formula  system  theory  remark  ε_vert(+1→+2) − E_VBM(ZnO) [eV]  Franck-Condon relaxation energy in charge state +2 after the vertical transition from +1 [eV]  configuration-coordinate difference ΔQ between the +2 and +1 charge states [amu^½ Å]
V_O near the amorphous-Al2O3/ZnO(11-20) interface  3.5 Å from interface 2 in a-Al2O3, coordinated by 3 Al  HSE06  one site in one model; one charge is only metastable; a nearby site is lower; a lower state of another sort isn't counted; not converged with the cell's size; a lower structure may be missing; this method missed its lab check; includes rebonding  0.71  2.17  7.5